Simulation summary

## AgZnInSe3 (Cm)
r2SCAN results
electron-phonon coupling strength calculated with r2SCAN at a hole concentration of 0.1 per atom: 0.16
r2SCAN logarithmically averaged phonon energy ħω_log at a doping of 0.1 holes per atom: 7.6 meV
superconducting T<sub>c</sub> from an anisotropic r2SCAN calculation at a hole concentration of 0.1 per atom: 0.0 K
r2SCAN-calculated critical temperature for superconductivity at a hole doping level of 0.1 per atom: 0.0 K

## chalcopyrite magnesium silicon arsenide
r2SCAN results
electron-phonon coupling strength calculated with r2SCAN at a hole concentration of 0.1 per atom: 0.77
r2SCAN logarithmically averaged phonon energy ħω_log at a doping of 0.1 holes per atom: 11.1 meV
superconducting T<sub>c</sub> from an anisotropic r2SCAN calculation at a hole concentration of 0.1 per atom: 5.3 K
r2SCAN-calculated critical temperature for superconductivity at a hole doping level of 0.1 per atom: 4.8 K

## Cu<sub>2</sub>BeGeTe<sub>4</sub> (I-4, no. 82)
r2SCAN results
electron-phonon coupling strength calculated with r2SCAN at a hole concentration of 0.1 per atom: 0.27
r2SCAN logarithmically averaged phonon energy ħω_log at a doping of 0.1 holes per atom: 11.5 meV
superconducting T<sub>c</sub> from an anisotropic r2SCAN calculation at a hole concentration of 0.1 per atom: 0.0 K
r2SCAN-calculated critical temperature for superconductivity at a hole doping level of 0.1 per atom: 0.0 K

## AgCdGaTe<sub>3</sub> (Cm, no. 8)
r2SCAN results
electron-phonon coupling strength calculated with r2SCAN at a hole concentration of 0.1 per atom: 0.24
r2SCAN logarithmically averaged phonon energy ħω_log at a doping of 0.1 holes per atom: 5.9 meV
superconducting T<sub>c</sub> from an anisotropic r2SCAN calculation at a hole concentration of 0.1 per atom: 0.0 K
r2SCAN-calculated critical temperature for superconductivity at a hole doping level of 0.1 per atom: 0.0 K

## Ga2SnTe (I-42d)
r2SCAN results
electron-phonon coupling strength calculated with r2SCAN at a hole concentration of 0.1 per atom: 0.61
r2SCAN logarithmically averaged phonon energy ħω_log at a doping of 0.1 holes per atom: 10.1 meV
superconducting T<sub>c</sub> from an anisotropic r2SCAN calculation at a hole concentration of 0.1 per atom: 2.5 K
r2SCAN-calculated critical temperature for superconductivity at a hole doping level of 0.1 per atom: 2.5 K

## Ag<sub>2</sub>HgSiTeS<sub>3</sub> (Cm, no. 8)
r2SCAN results
electron-phonon coupling strength calculated with r2SCAN at a hole concentration of 0.1 per atom: 0.30
r2SCAN logarithmically averaged phonon energy ħω_log at a doping of 0.1 holes per atom: 8.3 meV
superconducting T<sub>c</sub> from an anisotropic r2SCAN calculation at a hole concentration of 0.1 per atom: 0.0 K
r2SCAN-calculated critical temperature for superconductivity at a hole doping level of 0.1 per atom: 0.0 K

## Cd3ZnTe4 (P-43m)
r2SCAN results
electron-phonon coupling strength calculated with r2SCAN at a hole concentration of 0.1 per atom: 0.31
r2SCAN logarithmically averaged phonon energy ħω_log at a doping of 0.1 holes per atom: 4.8 meV
superconducting T<sub>c</sub> from an anisotropic r2SCAN calculation at a hole concentration of 0.1 per atom: 0.0 K
r2SCAN-calculated critical temperature for superconductivity at a hole doping level of 0.1 per atom: 0.0 K

## CuCd2GaTe4 (I-42m)
r2SCAN results
electron-phonon coupling strength calculated with r2SCAN at a hole concentration of 0.1 per atom: 0.22
r2SCAN logarithmically averaged phonon energy ħω_log at a doping of 0.1 holes per atom: 7.2 meV
superconducting T<sub>c</sub> from an anisotropic r2SCAN calculation at a hole concentration of 0.1 per atom: 0.0 K
r2SCAN-calculated critical temperature for superconductivity at a hole doping level of 0.1 per atom: 0.0 K

## ZnInAsTe (R3m, no. 160)
r2SCAN results
electron-phonon coupling strength calculated with r2SCAN at a hole concentration of 0.1 per atom: 0.27
r2SCAN logarithmically averaged phonon energy ħω_log at a doping of 0.1 holes per atom: 10.0 meV
superconducting T<sub>c</sub> from an anisotropic r2SCAN calculation at a hole concentration of 0.1 per atom: 0.0 K
r2SCAN-calculated critical temperature for superconductivity at a hole doping level of 0.1 per atom: 0.0 K

## In<sub>2</sub>AsP (P-4m2, no. 115)
r2SCAN results
electron-phonon coupling strength calculated with r2SCAN at a hole concentration of 0.1 per atom: 0.27
r2SCAN logarithmically averaged phonon energy ħω_log at a doping of 0.1 holes per atom: 12.1 meV
superconducting T<sub>c</sub> from an anisotropic r2SCAN calculation at a hole concentration of 0.1 per atom: 0.0 K
r2SCAN-calculated critical temperature for superconductivity at a hole doping level of 0.1 per atom: 0.0 K

## MgHg<sub>2</sub>S<sub>3</sub> (Imm2, no. 44)
r2SCAN results
electron-phonon coupling strength calculated with r2SCAN at a hole concentration of 0.1 per atom: 0.29
r2SCAN logarithmically averaged phonon energy ħω_log at a doping of 0.1 holes per atom: 7.5 meV
superconducting T<sub>c</sub> from an anisotropic r2SCAN calculation at a hole concentration of 0.1 per atom: 0.0 K
r2SCAN-calculated critical temperature for superconductivity at a hole doping level of 0.1 per atom: 0.0 K

## AgIn<sub>3</sub>As<sub>2</sub>Te<sub>2</sub> (P-4m2, no. 115)
r2SCAN results
electron-phonon coupling strength calculated with r2SCAN at a hole concentration of 0.1 per atom: 0.18
r2SCAN logarithmically averaged phonon energy ħω_log at a doping of 0.1 holes per atom: 6.9 meV
superconducting T<sub>c</sub> from an anisotropic r2SCAN calculation at a hole concentration of 0.1 per atom: 0.0 K
r2SCAN-calculated critical temperature for superconductivity at a hole doping level of 0.1 per atom: 0.0 K

## Ga<sub>2</sub>SiS (I-42d, no. 122)
r2SCAN results
electron-phonon coupling strength calculated with r2SCAN at a hole concentration of 0.1 per atom: 1.16
r2SCAN logarithmically averaged phonon energy ħω_log at a doping of 0.1 holes per atom: 14.7 meV
superconducting T<sub>c</sub> from an anisotropic r2SCAN calculation at a hole concentration of 0.1 per atom: 15.1 K
r2SCAN-calculated critical temperature for superconductivity at a hole doping level of 0.1 per atom: 14.9 K

## Hg<sub>2</sub>CdTe<sub>2</sub>S (Cmc2<sub>1</sub>, no. 36)
r2SCAN results
electron-phonon coupling strength calculated with r2SCAN at a hole concentration of 0.1 per atom: 0.46
r2SCAN logarithmically averaged phonon energy ħω_log at a doping of 0.1 holes per atom: 4.7 meV
superconducting T<sub>c</sub> from an anisotropic r2SCAN calculation at a hole concentration of 0.1 per atom: 0.3 K
r2SCAN-calculated critical temperature for superconductivity at a hole doping level of 0.1 per atom: 0.3 K

## aluminium arsenide
r2SCAN results
electron-phonon coupling strength calculated with r2SCAN at a hole concentration of 0.1 per atom: 0.41
r2SCAN logarithmically averaged phonon energy ħω_log at a doping of 0.1 holes per atom: 17.6 meV
superconducting T<sub>c</sub> from an anisotropic r2SCAN calculation at a hole concentration of 0.1 per atom: 0.7 K
r2SCAN-calculated critical temperature for superconductivity at a hole doping level of 0.1 per atom: 0.7 K

## AgCdInS<sub>3</sub> (Cm, no. 8)
r2SCAN results
electron-phonon coupling strength calculated with r2SCAN at a hole concentration of 0.1 per atom: 0.18
r2SCAN logarithmically averaged phonon energy ħω_log at a doping of 0.1 holes per atom: 8.2 meV
superconducting T<sub>c</sub> from an anisotropic r2SCAN calculation at a hole concentration of 0.1 per atom: 0.0 K
r2SCAN-calculated critical temperature for superconductivity at a hole doping level of 0.1 per atom: 0.0 K